First-principles data

- GaLi2Mg (Fm-3m): HSE12s lowest Γ-point phonon frequency excluding acoustic modes (imaginary reported as negative) 150.2 cm^-1
- NZr2 (R-3m): PET-OMat-S (machine-learned potential) lowest Γ-point phonon frequency excluding acoustic modes (imaginary reported as negative) 148.4 cm^-1
- As2Bi2STe5 (R3m), at the lattice parameters of Bi2Sb2STe5: rVV10 lowest Γ-point phonon frequency excluding acoustic modes (imaginary reported as negative) -31.75 cm^-1
- LuNaO2 (P63/mmc), under uniaxial strain of -1% in the [1-100] direction: r²SCAN lowest Γ-point phonon frequency excluding acoustic modes (imaginary reported as negative) 33.35 cm^-1, ε∞ (isotropic average) 3.419, long-wavelength index of refraction (isotropic average) 1.849
- Al4As6BIn (P3m1): PBEsol lowest Γ-point phonon frequency excluding acoustic modes (imaginary reported as negative) 35.12 cm^-1
- OSSn (P21212), at the lattice parameters of PbSO: rVV10 lowest Γ-point phonon frequency excluding acoustic modes (imaginary reported as negative) 46.33 cm^-1
- AgCaCu (Imma): MACE-MPA-0 (machine-learned potential) lowest Γ-point phonon frequency excluding acoustic modes (imaginary reported as negative) 66.34 cm^-1
- MgN2Zr (R-3m), biaxially strained by -1% in the (0001) plane: r²SCAN lowest Γ-point phonon frequency excluding acoustic modes (imaginary reported as negative) 169.1 cm^-1, mean phonon thermal conductivity κph at a temperature of 300 K 19.78 W/m·K, in-plane (⊥ c) lattice thermal conductivity at 300 K 22.91 W/m·K, lattice thermal conductivity in the c direction at 300 K 13.52 W/m·K, direction-averaged lattice contribution to the thermal conductivity at 300 K with every element isotopically pure 20.61 W/m·K
- boron tribromide (BBr3) (P63/m), at 2 GPa: rVV10 lowest Γ-point phonon frequency excluding acoustic modes (imaginary reported as negative) 44.74 cm^-1
- L12 Fe3Pt, biaxially strained by -2.4% in the (110) plane: MEAM (force field) lowest Γ-point phonon frequency excluding acoustic modes (imaginary reported as negative) 141.0 cm^-1
- Cs2LaLuS4 (P-3m1): PBEsol lowest Γ-point phonon frequency excluding acoustic modes (imaginary reported as negative) 36.32 cm^-1, ε∞ (isotropic average) 5.213, long-wavelength index of refraction (isotropic average) 2.283, signed birefringence (nε − nω) -0.157
- Pb6CdSTe6 (R3m): PBEsol lowest Γ-point phonon frequency excluding acoustic modes (imaginary reported as negative) 23.75 cm^-1